Simulation summary

Q: What does DFT-r2SCAN give for a neutral Sr vacancy in SrMg2Ag (Cmcm) (Sr-rich)?
A: The formation energy is 2.2 eV.

Q: What does DFT-r2SCAN give for neutral v$_\text{C}$ in Ti$_4$CN$_3$ (P2/c) (C-rich)?
A: The formation energy is 1.5 eV.

Q: What does DFT-r2SCAN give for a neutral Au vacancy in Ag6Au (R-3m) (Au-rich)?
A: The formation energy is 0.8 eV.

Q: What does DFT-r2SCAN give for neutral v$_\text{Pd}$ in hexagonal Pd$_2$Ge (palladium-rich environment, lattice site 3f at (x, y, z) = (0.39, 0, 0))?
A: The formation energy is 1.2 eV.